- V2W2MoO14 (Pmmn): r2SCAN+rVV10 volume 13.2 Å³/atom
- lutetium tritelluride (P-1): r2SCAN+D4 shear modulus 12 GPa, Young's modulus 31 GPa
- Ca5Mg4N6 (C2/m): r2SCAN shear modulus 43 GPa, Young's modulus 112 GPa
- CsPdPt (R-3m): a learned potential, on a structure that the potential relaxed and DFT didn't volume by a learned potential, on a structure that it relaxed and DFT didn't 30.06 Å³ per atom, formation energy by a learned potential, on a structure that it relaxed and DFT didn't 0.343 eV per atom, energy above rivals by a learned potential, on a structure that it relaxed and DFT didn't 386 meV per atom
- CaPdO2 (P4/mmm): HSE06 theoretical band gap 0.12 eV
- KNbTe2 (P31m), (10-10) surface: r2SCAN+rVV10 ionization energy 3.63 eV
- Sc3Rh5B2 (P4/mbm), (101) surface: r2SCAN work function 3.49 eV
- germanium monoarsenide (I4mm), (101) surface, slab: large: RPBE adsorption energy of COOH by RPBE -0.33 eV, adsorption energy of HCOO by RPBE -0.84 eV, adsorption energy of COOH less that of HCOO by RPBE 0.51 eV
- NdAlF6 (R-3): r2SCAN (remark: 4f levels left out) theoretical band gap 8.34 eV
- Mg5Pd2Pt4Tl (P4/mmm): PBEsol net moment 0.00 μB/atom
- TcHg7GeAs6P6 (R3): r2SCAN+rVV10 (remark: the magnetic order is undecided) net moment 0.14 μB/atom
- germanium ditelluride (P-3m1), (11-21) surface: r2SCAN+rVV10 work function 4.89 eV